Simulation summary

[one-shot HSE06 on r2SCAN+rVV10 orbitals and geometries] a free-standing (111) film of 5 cation layers cut from monoclinic (P21/c) Hf0.5Zr0.5O2, Hf and Zr in alternate planes, with 4 HF taken up on each face per 49 Å² cell (remark: not checked against measurements; sensitive to the arrangement of H): Δ(E_vac − E_VBM) relative to the bare film (bulk VBM, mean of the two faces) = 0.26 eV
[one-shot HSE06 on r2SCAN+rVV10 orbitals and geometries] free-standing HfO2 slab (parent phase: non-polar orthorhombic Pbcn, orientation: (101), cation layers: 8), reference cell for hkl: 4.9 × 5.7 × 5.2 Å, adsorbate loading per face: 3 H2O per 41 Å² (remark: not checked against measurements; sensitive to the arrangement of H): Δ(E_vac − E_VBM) relative to the bare film (bulk VBM, mean of the two faces) = -0.33 eV
[one-shot HSE06 on r2SCAN+rVV10 orbitals and geometries] a free-standing (011) film of 8 cation layers cut from monoclinic (P21/c) ZrO2, with 1 × (O replaced by NH) on each face per 38 Å² cell (remark: not checked against measurements; sensitive to the arrangement of H): Δ(E_vac − E_VBM) relative to the bare film (bulk VBM, mean of the two faces) = 0.04 eV
[one-shot HSE06 on r2SCAN+rVV10 orbitals and geometries] unsupported (001) slab of rutile TiO2 (space group P42/mnm) containing 10 cation layers, 2×2 supercell, 4 NH3 adsorbed on each surface per 84 Å² cell (remark: not checked against measurements; sensitive to the arrangement of H): Δ(E_vac − E_VBM) relative to the bare film (bulk VBM, mean of the two faces) = -1.98 eV